ordered Hg₀.₅Zn₀.₅S (space group P3m1, no. 156) / PET-OMAD-S (machine-learned potential) / lowest optical phonon frequency at Γ (imaginary shown as negative) 40.40 cm-1
Zr₅Al₂C₃ (space group R-3m, no. 166) / SevenNet-l3i5 (machine-learned potential) / lowest optical phonon frequency at Γ (imaginary shown as negative) 53.39 cm-1
wurtzite MgTe / DFT (PBE) / lowest optical phonon frequency at Γ (imaginary shown as negative) 39.49 cm-1 / one-third of the trace of the high-frequency dielectric tensor 5.539 / direction-averaged n(0) 2.354 / birefringence (n_e − n_o) 0.025
ordered CdS₀.₅Se₀.₂₅Te₀.₂₅ (space group P3m1, no. 156) / r2SCAN meta-GGA / lowest optical phonon frequency at Γ (imaginary shown as negative) 25.13 cm-1
BaCa2F6 (space group P-3m1) / DFT (PBEsol) / lowest optical phonon frequency at Γ (imaginary shown as negative) 80.89 cm-1
BaCaLaAsO6 (space group F-43m) / DFT (PBE) / lowest optical phonon frequency at Γ (imaginary shown as negative) -157.0 cm-1
NiAs-type TiAs, under biaxial strain of +1.6% in the (0001) plane / DFT (PBE) / lowest optical phonon frequency at Γ (imaginary shown as negative) 183.9 cm-1
sphalerite (ZnS), under uniaxial strain of -0.8% in the [001] direction / Stillinger-Weber (force field) / lowest optical phonon frequency at Γ (imaginary shown as negative) 473.8 cm-1
Ti₂AgIn (space group P4mm, no. 99), under uniaxial strain of -1% in the [100] direction / DFT-LDA / lowest optical phonon frequency at Γ (imaginary shown as negative) 120.0 cm-1
CoAgCu₄ (space group R-3m, no. 166) / MACE-MPA-0 (machine-learned potential) (remark: doubtful: it relaxed to a cell whose proportions differ from the given one's by over 8%) / lowest optical phonon frequency at Γ (imaginary shown as negative) 94.19 cm-1
β-SbO2 (space group C2/c), +1.5% uniaxial strain along [100] / DFT (PBEsol) / lowest optical phonon frequency at Γ (imaginary shown as negative) 79.57 cm-1
ordered GaTe₀.₅Se₀.₅ (space group R3m, no. 160), -3.6% equibiaxial strain in (0001), other strain components zero / DFT-LDA / lowest optical phonon frequency at Γ (imaginary shown as negative) 52.78 cm-1
NaSr2OsS6 (space group Fm-3m) / SevenNet-l3i5 (machine-learned potential) / lowest optical phonon frequency at Γ (imaginary shown as negative) -126.3 cm-1
NaAgO (space group I4/mmm), -2% uniaxial strain along [001] / DFT (PBE) / lowest optical phonon frequency at Γ (imaginary shown as negative) 57.40 cm-1 / one-third of the trace of the high-frequency dielectric tensor 4.501 / direction-averaged n(0) 2.122
Ga2SeS (space group P-6m2) / PBE+D3(BJ) / lowest optical phonon frequency at Γ (imaginary shown as negative) 21.32 cm-1
hcp Ru (space group P63/mmc), +2.25% biaxial strain in the (0001) plane, other dimensions held / rev-vdW-DF2 / lowest optical phonon frequency at Γ (imaginary shown as negative) 185.0 cm-1
AuNaTe₄ (space group P2/c, no. 13) / MACE-MPA-0 (machine-learned potential) (remark: doubtful: it relaxed to a cell whose proportions differ from the given one's by over 8%) / lowest optical phonon frequency at Γ (imaginary shown as negative) 31.34 cm-1
Zn₇S₄Se₃ (space group R3m, no. 160) / Stillinger-Weber (force field) / lowest optical phonon frequency at Γ (imaginary shown as negative) 34.69 cm-1
L12 Fe₃Al / DFT (PBEsol) / lowest optical phonon frequency at Γ (imaginary shown as negative) 227.9 cm-1
RhPb (space group P63/mmc) / DFT (PBEsol) / lowest optical phonon frequency at Γ (imaginary shown as negative) 103.5 cm-1
MoNbN2 (space group P4/mmm) / PET-OMat-S (machine-learned potential) / lowest optical phonon frequency at Γ (imaginary shown as negative) -346.3 cm-1
wurtzite AlAs (space group P63mc), on the lattice of GaAs / PET-OMAD-S (machine-learned potential) / lowest optical phonon frequency at Γ (imaginary shown as negative) 60.90 cm-1
TaW (space group Cmmm, no. 65), under biaxial strain of -1.2% in the (100) plane / DFT (PBE) / lowest optical phonon frequency at Γ (imaginary shown as negative) 141.5 cm-1
TiSi₂ (space group Immm, no. 71) / SevenNet-l3i5 (machine-learned potential) / lowest optical phonon frequency at Γ (imaginary shown as negative) 219.3 cm-1